First-principles data

YTiNi2 (space group P4/mmm); r2SCAN; single-crystal elastic constant C11 196 GPa; single-crystal elastic constant C12 71.7 GPa; single-crystal elastic constant C13 82.9 GPa; single-crystal elastic constant C33 220 GPa; single-crystal elastic constant C44 30.0 GPa; single-crystal elastic constant C66 52.1 GPa
Rb7SmFe6O2(PO4)8 (space group P-1); r2SCAN+U; single-crystal elastic constant C11 89.3 GPa; single-crystal elastic constant C12 44.5 GPa; single-crystal elastic constant C13 28.9 GPa; single-crystal elastic constant C22 72.5 GPa; single-crystal elastic constant C23 34.8 GPa; single-crystal elastic constant C33 93.0 GPa
C23H28NO3P (space group P1); r2SCAN+rVV10; single-crystal elastic constant C24 -3.9 GPa; single-crystal elastic constant C25 -0.6 GPa; single-crystal elastic constant C26 0.3 GPa; single-crystal elastic constant C34 4.6 GPa; single-crystal elastic constant C35 -0.9 GPa; single-crystal elastic constant C36 0.5 GPa
BaLa3Ir (space group C2/m); r2SCAN; single-crystal elastic constant C44 13.4 GPa; single-crystal elastic constant C55 10.9 GPa; single-crystal elastic constant C66 15.3 GPa; single-crystal elastic constant C15 -4.7 GPa; single-crystal elastic constant C25 -2.4 GPa; single-crystal elastic constant C35 2.2 GPa